Computed values

- fluorinated (-111) facet of m-HfO2 (θ_F = 18.3 nm⁻²), surface Hf atom (bonded to 4 F and 4 O; 2.2 Å below the adsorbate-free surface's top heavy atom) beside intact adsorbed dicobalt hexacarbonyl tert-butylacetylene, areal coverage of 0.76 per square nanometer: r²SCAN on r²SCAN+rVV10 geometries (remark: the surface is metastable, as it has a lower form; a bond of the surface opens) Bader charge of Hf (ground state) 2.73 e